DFT results

Mg3MoN4 (Pmn21), C at the N position, Wyckoff site 4b, x = 0.23, y = 0.68, z = 0.6, at equilibrium with the host's decomposition phases
functional: r2SCAN with HSE06 band edges
energy of defect formation with the Fermi level at the gap centre: 2.86 eV

rutile tin dioxide (P42/mnm), Al at the Sn position
functional: HSE
remark: shallow levels aren't counted
maximum stable charge: 1 e
lowest stable net charge: -1 e

corundum alumina, migration of the Hf interstitial, q = +4
functional: r²SCAN
remark: 1 of the search's elastic bands or relaxations gave no result, which could hide a lower path; this method missed its lab check
migration energy Em for 3D transport: 4.30 eV

ordered MgSe0.8S0.2 (Immm), vacant S site
functional: r2SCAN with HSE06 band edges
remark: further charges may be stable
number of unpaired electrons per defect of charge +2: 0.00
number of unpaired electrons per defect of charge +1: 1
number of unpaired electrons per defect of charge 0: 0.00